A Zn atom occupying a Cu lattice site (ZnCu) (5-fold site) in CaCu2As2 in Cmme (1 in 12) was studied in LDA (remark: doubtful: it includes the strain energy of another functional's geometry), where its substitutional energy equals 0.20 eV. Within HSE06, V3Ni in Pm-3n is found to have a formation enthalpy of -0.13 eV/atom. Ca5MgTeS5 in Cm was studied in HSE06, where its calculated band-gap energy equals 3.07 eV. Within PET-OMAD-S (machine-learned potential), a neutral interstitial H atom (H(i)) in B1 lanthanum antimonide (32-atom cell, Sb-rich) is found to have a defect formation enthalpy ΔH_f of -0.70 eV. A Ni atom occupying a Cu lattice site (NiCu) in Sr2Cu in I4/mcm (1 in 8) was studied in r²SCAN+rVV10, where its substitutional energy equals 0.32 eV. Ca2FeSbO6 in P21/c was studied in r²SCAN (remark: not the ground state), where its maximum atom-resolved spin moment equals 4.070 Bohr magnetons. Within r²SCAN, the (10-10) facet of Hf6Sn2Ge in P-62m (19.6 Å film) is found to have a density of states within about 0.2 eV of the Fermi energy of 0.594 states/eV per atom. Ta2CrS6 in C2/m was studied in rVV10, where its density of states within about 0.4 eV of the Fermi energy equals 0.304 states/eV per atom, its electron spin polarization in an energy window around E_F equals -44.54 % and its maximum atom-resolved spin moment equals 2.367 Bohr magnetons. Within r²SCAN+D3(BJ), a 2D form of RhTeBr in P3m1 (4 layers) (remark: doubtful) is found to have a WF of 3.98 eV. Within optB88-vdW, Nb substituting for Ga in delafossite CuGaO2 in R-3m (25% Nb) (remark: doubtful: the moment doesn't fit the electron count, so bands are partly filled on this k-mesh) is found to have a net spin magnetisation per cell of 1.44 Bohr magnetons and a maximum atom-resolved spin moment of 1.095 Bohr magnetons. Within r²SCAN, the (10-10) facet of CoPt2 in P-62m (6.3 Å film) is found to have a WF of 5.23 eV. Within r²SCAN, a C atom occupying a B lattice site (CB) (site 3 of 4) in FeCo2NiB4 in Pm (1 in 16) is found to have a density of states within about 0.4 eV of the Fermi energy of 0.360 states/eV per atom. Within r²SCAN, La4Ir3Ga in Pmm2 is found to have a unit cell dimension a of 4.058 Å, a lattice parameter b of 4.434 Å and a lattice parameter c of 11.08 Å. InAl2N3 in R3 was studied in r²SCAN, where its unit cell dimension a equals 5.623 Å and its lattice parameter c equals 15.80 Å. Within PET-OMat-S (machine-learned potential), Mg8Bi in I4/mmm is found to have a frequency of the lowest Γ-point optical mode (negative values denote imaginary frequencies) of 68.11 cm⁻¹. Within SCAN+rVV10, a Sr atom occupying a La lattice site (SrLa) in La3CSb in Pm-3m (1 in 24) (remark: doubtful: it includes the strain energy of another functional's geometry) is found to have a substitutional energy of 0.45 eV.